Q: What does r2SCAN give for ErMn2Ge2 in I4/mmm?
A: The heat of formation is -0.56 eV/atom.